[ωB97M-V//ωB97X-D3(BJ)] gaseous CClBr, name: bromochloromethylene: 2S+1 (ground state) = 1
[ωB97M-V//ωB97X-D3(BJ)] gaseous InMe(NHtBu)⁺, cation of: (tert-butylamido)(methyl)indium: 2S+1 (ground state) = 1
[ωB97M-V//ωB97X-D3(BJ)] gaseous V(SiH3)Cl3⁺, rearranged, cation of: trichloro(silyl)vanadium: 2S+1 (ground state) = 3
[ωB97M-V//PBE0-D3(BJ)] gaseous AuMe3(vtms), vtms: vinyltrimethylsilane: ground-state 2S+1 = 1
[ωB97M-V//ωB97X-D3(BJ)] gaseous AsO⁻, anion of: arsenic monoxide: 2S+1 (ground state) = 3
[ωB97M-V//ωB97X-D3(BJ)] gaseous MoF3(NH2)⁺, cation of: amidotrifluoromolybdenum: 2S+1 (ground state) = 2
[ωB97M-V//ωB97X-D3(BJ)] gaseous Fe(CO)3(CNMe)⁻, anion of: tricarbonyl(methyl isocyanide)iron: 2S+1 (ground state) = 2
[ωB97M-V//ωB97X-D3(BJ)] gaseous VO(OiPr)2⁺, cation of: diisopropoxooxovanadium: 2S+1 (ground state) = 1
[ωB97M-V//PBE0-D3(BJ)] gaseous NiCl2(NHMe2): ground-state 2S+1 = 3
[ωB97M-V//ωB97X-D3(BJ)] gaseous RuEt(CO), name: carbonyl(ethyl)ruthenium: 2S+1 (ground state) = 2
[ωB97M-V//ωB97X-D3(BJ)] gaseous VH2⁺, rearranged, cation of: vanadium dihydride: 2S+1 (ground state) = 5
[ωB97M-V//ωB97X-D3(BJ)] gaseous Ir(hfac)(cod)⁺, cation of: (1,5-cyclooctadiene)(hexafluoroacetylacetonato)iridium: 2S+1 (ground state) = 2
[ωB97M-V//ωB97X-D3(BJ)] gaseous TiF⁻, anion of: titanium monofluoride: 2S+1 (ground state) = 3
[ωB97M-V//PBE0-D3(BJ)] gaseous [VEt4]2 (remark: spin-contaminated; a ground state's spin is unsure; a species has a lower, rearranged form): ground-state 2S+1 = 1
[ωB97M-V//ωB97X-D3(BJ)] gaseous CBr2I⁺, cation of: dibromoiodomethyl radical: 2S+1 (ground state) = 1
[ωB97M-V//ωB97X-D3(BJ)] gaseous SiH2(CH2)(CH3): multiplicity of the electronic ground state = 2
[ωB97M-V//ωB97X-D3(BJ)] gaseous TiI, name: titanium monoiodide: 2S+1 (ground state) = 4
[ωB97M-V//PBE0-D3(BJ)] gaseous NbBr4: ground-state 2S+1 = 2
[ωB97M-V//ωB97X-D3(BJ)] gaseous ZrI, name: zirconium monoiodide (remark: a ground state's spin is unsure): 2S+1 (ground state) = 4
[ωB97M-V//ωB97X-D3(BJ)] gaseous WF4(OH)⁻, anion of: tetrafluoro(hydroxo)tungsten (remark: a ground state's spin is unsure): 2S+1 (ground state) = 3
[ωB97M-V//ωB97X-D3(BJ)] gaseous PbOCl⁻, anion of: chlorooxolead: 2S+1 (ground state) = 1
[ωB97M-V//PBE0-D3(BJ)] gaseous Ga(allyl): ground-state 2S+1 = 1
[ωB97M-V//ωB97X-D3(BJ)] gaseous MoOF⁺, cation of: fluorooxomolybdenum: 2S+1 (ground state) = 3
[ωB97M-V//ωB97X-D3(BJ)] gaseous IrF3(OH)⁺, cation of: trifluoro(hydroxo)iridium (remark: a ground state's spin is unsure): 2S+1 (ground state) = 1
[ωB97M-V//ωB97X-D3(BJ)] gaseous Ru(allyl)Br⁺, cation of: (allyl)bromoruthenium (remark: a ground state's spin is unsure): 2S+1 (ground state) = 4
[ωB97M-V//ωB97X-D3(BJ)] gaseous FeI2(CO)4, name: tetracarbonyldiiodoiron: 2S+1 (ground state) = 1
[ωB97M-V//ωB97X-D3(BJ)] gaseous IrFCl2⁻, anion of: dichlorofluoroiridium: 2S+1 (ground state) = 2
[ωB97M-V//ωB97X-D3(BJ)] gaseous RhCl2(NH2)⁺, cation of: amidodichlororhodium: 2S+1 (ground state) = 2
[ωB97M-V//ωB97X-D3(BJ)] gaseous WH4, name: tungsten tetrahydride: 2S+1 (ground state) = 3
[ωB97M-V//ωB97X-D3(BJ)] gaseous Mo(OH)2I2: multiplicity of the electronic ground state = 3
[ωB97M-V//ωB97X-D3(BJ)] gaseous Ru(CO)4(OH2)⁺, cation of: aquatetracarbonylruthenium: 2S+1 (ground state) = 2
[ωB97M-V//ωB97X-D3(BJ)] gaseous TaCl2(NH2), name: amidodichlorotantalum (remark: a ground state's spin is unsure; spin-contaminated): 2S+1 (ground state) = 1